monoclinic AsLa2Se [C2/c] by PET-OMat-S (machine-learned potential) => polycrystalline shear wave velocity 2.373 km/s, Θ_D (elastic) 255.8 K
triclinic PdPt3Si4 [P-1] by PET-OMat-S (machine-learned potential) => polycrystalline shear wave velocity 2.412 km/s, Θ_D (elastic) 324.7 K
tetragonal Al3CoRh2 [P4/mmm] by PBEsol => polycrystalline shear wave velocity 3.890 km/s, Θ_D (elastic) 554.3 K
monoclinic CdPb2S4Sn [C2/m] by r2SCAN => polycrystalline shear wave velocity 2.005 km/s, Θ_D (elastic) 229.8 K
orthorhombic PdTa3 [Cmmm], at 8 GPa by r2SCAN => polycrystalline shear wave velocity 2.038 km/s, Θ_D (elastic) 268.9 K
tetragonal AsTeU [P4/nmm] by PBEsol => polycrystalline shear wave velocity 1.959 km/s, Θ_D (elastic) 226.1 K
tetragonal Hg4MgSe2Te3 [I-4m2] by SG4 => polycrystalline shear wave velocity 1.316 km/s, Θ_D (elastic) 139.1 K
In2BP2As [Cm] by PBEsol => polycrystalline shear wave velocity 2.880 km/s, Θ_D (elastic) 348.1 K
tetragonal Al4AsGaP4 [I-4] by PBEsol => polycrystalline shear wave velocity 3.902 km/s, Θ_D (elastic) 469.6 K
TiCoNi2Ge2 [P4mm], on the lattice of TiPdNi2Ge2 by PBEsol => polycrystalline shear wave velocity 2.365 km/s, Θ_D (elastic) 331.7 K
Pd3PtNi6 [Cm], Cm order with 41% unlike pairs by EAM (force field) => polycrystalline shear wave velocity 2.046 km/s, Θ_D (elastic) 295.9 K
orthorhombic AsCa4Cs4PSb2 [Aem2] by PET-OMat-S+D3(BJ) (machine-learned potential) => polycrystalline shear wave velocity 1.603 km/s, Θ_D (elastic) 157.7 K
monoclinic Cd2Hg2S2SeTe [Cm], Cm order by Stillinger-Weber (force field) => polycrystalline shear wave velocity 1.905 km/s, Θ_D (elastic) 209.7 K
trigonal BaO6RuTi [P-31c] by SevenNet-0 (machine-learned potential) => polycrystalline shear wave velocity 2.248 km/s, Θ_D (elastic) 304.3 K
Fe2VCSn [P4/mmm] by PBEsol (remark: not the ground state) => polycrystalline shear wave velocity 3.482 km/s, Θ_D (elastic) 505.5 K
monoclinic Ga2Li2Se3Te [C2] by PBEsol => polycrystalline shear wave velocity 1.902 km/s, Θ_D (elastic) 218.0 K
triclinic S4TaV [P-1] by PBEsol => polycrystalline shear wave velocity 3.292 km/s, Θ_D (elastic) 417.4 K
orthorhombic BaMgS2 [Pmmn] by PBEsol => polycrystalline shear wave velocity 2.666 km/s, Θ_D (elastic) 303.9 K
monoclinic SSb2Se2 [Cc] by PBEsol => polycrystalline shear wave velocity 1.393 km/s, Θ_D (elastic) 149.6 K
CrRh2Ni9 [P4/mmm] by r2SCAN => polycrystalline shear wave velocity 3.245 km/s, Θ_D (elastic) 478.7 K
tetragonal MnNi4PtRu2 [P4/mmm] by PBEsol => polycrystalline shear wave velocity 3.079 km/s, Θ_D (elastic) 448.2 K
monoclinic Ga2SSe2 [Cc] by PBEsol => polycrystalline shear wave velocity 2.210 km/s, Θ_D (elastic) 253.9 K
triclinic C4NbW2Zr [P-1] by MACE-MPA-0 (machine-learned potential) => polycrystalline shear wave velocity 3.833 km/s, Θ_D (elastic) 569.1 K
tetragonal Eu3Pt4Sc [P4/mmm] by r2SCAN => polycrystalline shear wave velocity 1.603 km/s, Θ_D (elastic) 192.9 K
orthorhombic Ag2CdGeSSe3 [Aem2] by PET-OMAD-S (machine-learned potential) => polycrystalline shear wave velocity 1.611 km/s, Θ_D (elastic) 185.7 K
CsV2S2O [P4/mmm] by r2SCAN => polycrystalline shear wave velocity 3.091 km/s, Θ_D (elastic) 375.6 K
rhombohedral Mn3O8SbZn2 [R-3m] by r2SCAN (remark: not the ground state) => polycrystalline shear wave velocity 3.248 km/s, Θ_D (elastic) 479.7 K
PInO3 [Pnma] by r2SCAN => polycrystalline shear wave velocity 3.261 km/s, Θ_D (elastic) 471.4 K
Ca2FeRu3Si2P2 [Iba2] by PET-OMat-S (machine-learned potential) => polycrystalline shear wave velocity 3.628 km/s, Θ_D (elastic) 473.0 K
Pt4NiCd [P4/mmm] by LDA => polycrystalline shear wave velocity 2.086 km/s, Θ_D (elastic) 287.1 K
tetragonal Co5Nb3Ti2 [P4/mmm], on the lattice of Ti2Nb3Ru5 by r2SCAN => polycrystalline shear wave velocity 3.018 km/s, Θ_D (elastic) 404.1 K
Y4GeBiSe2 [Imma], Imma order with 62% unlike pairs by PET-OMAD-S (machine-learned potential) => polycrystalline shear wave velocity 2.441 km/s, Θ_D (elastic) 274.5 K